Computed values

We ran WC on an Y_Sc× center in ScGaYAlN₄ in #6 (32-atom host supercell, chemical potentials taken from the elemental phases) (remark: doubtful: it includes the strain energy of another functional's geometry) and found that its formation enthalpy is 0.5 eV.
When Ti4CN3 in P4/mmm is calculated with DFT-r2SCAN, the density of states within about 0.2 eV of the Fermi energy is 0.374 states/eV per atom.
When a V_N× center (site 2 of 4) in TiMoN₂ in #156 (cell size N_atoms = 32) is calculated with DFT-r2SCAN, the density of states within about 0.4 eV of the Fermi energy is 0.444 states/eV per atom, the spin polarization near E_F is -5.24 %, the net spin magnetic moment per cell is 3.401 μB and the largest local spin magnetic moment μ_spin is 0.585 μB.
We ran PET-OMat-S (machine-learned potential) on a (010)-oriented Rb₄PdPtC₄ surface in #12 (5.3 Å slab) and found that its γ_surf is 0.2 J/m².